{"formula": "ZrVMoGa4", "sg": "I-4m2", "xc": "r2SCAN meta-GGA", "density of states within about 0.2 eV of the Fermi level [states/eV per atom]": 0.520}
{"formula": "CuHfN2", "sg": "I4_1/amd", "xc": "TM", "remark": "doubtful: it includes the strain energy of another functional's geometry", "formation energy [eV/atom]": -0.75}
{"formula": "K3Rb3H4F2", "sg": "C2", "xc": "HISS", "volume [Å³/atom]": 23.1}
{"formula": "HfTi2C", "sg": "Cmmm", "xc": "r2SCAN meta-GGA", "formation energy [eV/atom]": -0.54}